First-principles data

a single Sn atom adsorbed on clean RuAl(110) was studied in r2SCAN+rVV10 (remark: this method missed its lab check on barriers; the program warned about an electronic state; the slab's magnetism may be an artefact), where its E<sub>d</sub> (hopping, easiest direction) equals 0.784 eV. a single Sn adatom on a MoSe<sub>2</sub> monolayer was studied in HSE06//r2SCAN+rVV10 (remark: the same calculation in r2SCAN+rVV10 missed its lab check on barriers), where its E<sub>d</sub> (hopping, easiest direction) equals 0.172 eV. a single aluminum atom on the (100) face of palladium was studied in r2SCAN+rVV10 (remark: this method missed its lab check on barriers; the slab's magnetism may be an artefact), where its E<sub>d</sub> (hopping, easiest direction) equals 1.203 eV and its exchange-mechanism migration barrier of the adatom at the surface equals 0.603 eV. Within r2SCAN+rVV10, a single Co adatom on one layer of pseudomorphic Ru on Rh(111) (remark: not checked against measurements; the program warned about an electronic state; the slab's magnetism may be an artefact; the added element's arrangement is assumed) is found to have an E<sub>d</sub> (hopping, easiest direction) of 0.212 eV. Within r2SCAN+rVV10, an individual Cr adatom on a bare (-111)-oriented monoclinic ZrO<sub>2</sub> substrate (remark: this method missed its lab check on barriers; assumes that the spin changes freely along the path) is found to have an E<sub>d</sub> (hopping, easiest direction) of 0.685 eV. Within GGA-PBEsol, a single Ti adatom on Ag(111) with both in-plane lattice constants reduced by 3% (remark: not checked against measurements) is found to have an E<sub>d</sub> (hopping, easiest direction) of 0.010 eV. Within r2SCAN+rVV10, a single Rh adatom on Pt(100) (remark: this method missed its lab check on barriers; functionals disagree on its spin) is found to have an E<sub>d</sub> (hopping, easiest direction) of 1.154 eV and an exchange-mechanism migration barrier of the adatom at the surface of 0.487 eV. Within rev-vdW-DF2, a single Pd adatom on bare CoSi2(111), ending in a Si-Co-Si trilayer (remark: the same calculation in r2SCAN+rVV10 missed its lab check on barriers) is found to have an E<sub>d</sub> (hopping, easiest direction) of 1.004 eV.